According to PET-OMat-S (machine-learned potential), the Ru-Co-Pt-Ni compound RuCo2Pt4Ni (space group P2/m) has an average volume per atom of 13.8 Å³/atom.